First-principles data

## Cr2Te3 (chromium(III) telluride) (space group R-3)
PET-OMat-S (machine-learned potential) results
C44: 31.74 GPa
largest normal-mode wavenumber at the simulation cell's Brillouin-zone center: 220.9 1/cm
ν_VRH: 0.188
isotropic aggregate VP: 3.281 km/s
vt (polycrystal): 2.034 km/s
ΘD (elastic): 227.3 K

## (110) NaCl-type lanthanum arsenide surface, d_slab = 11.0 Å
PBE results
average DOS within approximately ±0.2 eV of the Fermi level: 0.343 states/eV per atom